DFT results

Formula & Case & Method & Remark & Transition level above valence band of Si (+1/-1) [eV] & Transition level below conduction band of Si (+1/-1) [eV] & Transition level above valence band of amorphous Si3N4 (+1/-1) [eV] & Transition level below conduction band of amorphous Si3N4 (+1/-1) [eV] \\
\hline
V_N defect in the interface region of Si$_3$N$_4$ on Si(111) & 4.5 Å deep in the a-Si$_3$N$_4$ layer measured from interface 1, bonded to 3 Si & HSE06 & one site in one model; this method missed its lab check & 0.03 & 1.10 & 1.50 & 2.95 \\